Crystal & System & Theory & Remark & E$_{B}$(Co 2p3/2) (E$_{F}$ = 0, calibrated to one experimental line) [eV] \\
\hline
clean Co(0001) & surface Co atom (bonded to H and 9 Co, and to Al of the adsorbate; level with the adsorbate-free surface's top heavy atom) beside the adsorbed product of the step AlHMe2 → AlMe2* + H*, coverage 1.19 per nm² & r2SCAN ΔSCF on r2SCAN+rVV10 geometries & its lab check passed, but had no case like this; its calibration, in a metal, may not carry over; the product may have lower forms; about the mean of a spin-split line & 778.38 \\
Ir(111)-(2×2)-O (θ = 1/4, fcc sites) & Co atom (in C3CoNO4; bonded to N, 2 C and O, and to Ir of the surface) of reacted Co(CO)3(NO) (split into C2CoNO3 (on Ir) and CO (on Ir and O)), coverage 0.98 per nm² & PBEsol ΔSCF on r2SCAN+rVV10 geometries & its lab check passed, but had no case like this; its calibration, in a metal, may not carry over; other products may be lower; less sure for a transition metal in a compound & 778.96 \\
TiN(100) (clean surface) & Co atom (in C11H10Co2O5; bonded to 5 C and Co) of the adsorbed product of the step CCTBA → CO* + C11H10Co2O5* (CCTBA dissociates at its Co-C bond), coverage 0.86 per nm² & r2SCAN ΔSCF on r2SCAN+rVV10 geometries & its lab check passed, but had no case like this; its calibration, in a metal, may not carry over; the product may have lower forms; a charge-transfer final state, so the main line may lie higher; less sure for a transition metal in a compound & 780.22 \\
clean W(110) & Co atom (in C5H5Co; bonded to 5 C, and to 4 W of the surface) of the adsorbed product of the step CoCp2 → Co(C5H5)* + C5H5*, coverage 0.88 per nm² & r2SCAN ΔSCF on r2SCAN+rVV10 geometries & its lab check passed, but had no case like this; its calibration, in a metal, may not carry over; the product may have lower forms; less sure for a transition metal in a compound & 778.67 \\
clean Si-Co-Si trilayer-terminated CoSi$_{2}$(111) & surface Co atom (bonded to 7 Si, and to I of the adsorbate; 0.5 Å below the adsorbate-free surface's top heavy atom) beside reacted HfI4 (split into HfI3 (on Co and Si) and I (on Co and Si)), coverage 0.91 per nm² & PBEsol ΔSCF on r2SCAN+rVV10 geometries & its lab check passed, but had no case like this; its calibration, in a metal, may not carry over; other products may be lower & 778.37 \\
bare NiSi(010), in the setting Pnma, whose b is the shortest axis & Co atom (bonded to 4 C and Co) of intact adsorbed dicobalt hexacarbonyl tert-butylacetylene, coverage 0.44 per nm² & r2SCAN ΔSCF on r2SCAN+rVV10 geometries & its lab check passed, but had no case like this; the thin slab distorts; the surface is metastable, as it has a lower form; partly dissociated, with a bond stretched by over 18%; its calibration, in a metal, may not carry over; a bond of the surface opens; less sure for a transition metal in a compound & 779.78 \\